First-principles data

We ran GGA-PBEsol on ScTaO4 (P21, monoclinic) (+1.5% (100) biaxial strain) and found that its lattice constant a is 4.945 angstrom, its lattice parameter b is 5.135 angstrom, its lattice parameter c is 5.280 angstrom, its theoretical density is 7.285 g cm⁻³, its average nearest-neighbour interatomic distance is 2.019 angstrom and its minimum first-shell coordination distance d_min of Ta is 1.956 angstrom. When Dy2CdFe2Sn3 (Cmcm, orthorhombic) is calculated with GGA-PBE, the lattice constant a is 4.446 angstrom, the lattice parameter b is 16.73 angstrom and the lattice parameter c is 9.582 angstrom. We ran PBE+U on EuBi2Nb2O9 (Cmc21, orthorhombic) and found that its lattice constant a is 25.43 angstrom, its lattice parameter b is 5.632 angstrom and its lattice parameter c is 5.679 angstrom. We ran GGA-PBE on Mg3Mn3In2 (C2, monoclinic) and found that its lattice constant a is 10.53 angstrom, its lattice parameter b is 5.959 angstrom, its lattice parameter c is 10.16 angstrom and its β (conventional cell) is 109.7 deg. We ran GGA-PBE on Cr3P (I-4, tetragonal) (+0.5% (001) biaxial strain) (remark: doubtful) and found that its lattice constant a is 9.134 angstrom, its lattice parameter c is 4.472 angstrom, its theoretical density is 6.657 g cm⁻³, its average nearest-neighbour interatomic distance is 2.309 angstrom, its minimum first-shell coordination distance d_min of Cr is 2.308 angstrom and its longest Cr–X distance (X = first-shell neighbor) is 2.913 angstrom. In the lab, unstrained Cr3P (Fe3P type, I-4) shows a = 9.186, c = 4.558 Å. In the lab, unstrained Cr3P (I-4) shows a density of 6.51 g/cm³ (X-ray). We ran GGA-PBE on Si4GeC3 (P-43m, cubic) (uniaxial strain ∥ [111]: -2%) and found that its lattice constant a is 4.665 angstrom, its theoretical density is 3.616 g cm⁻³, its average nearest-neighbour interatomic distance is 1.985 angstrom, its minimum first-shell coordination distance d_min of Ge is 2.201 angstrom, its longest Ge–X distance (X = first-shell neighbor) is 2.211 angstrom and its mean transverse strain ε_trans is 0.351 %. We ran r²SCAN on HfZrTi2Se8 (C222) (-2.25% biaxial strain in the (010) plane) and found that its lattice constant a is 7.206 angstrom, its lattice parameter b is 11.35 angstrom, its lattice parameter c is 7.208 angstrom, its theoretical density is 5.620 g cm⁻³, its average nearest-neighbour interatomic distance is 2.547 angstrom and its minimum first-shell coordination distance d_min of Ti is 2.536 angstrom. We ran PBE+U on Mg5Eu9Ni4 (P4/mmm, tetragonal) and found that its lattice constant a is 11.45 angstrom and its lattice parameter c is 3.963 angstrom.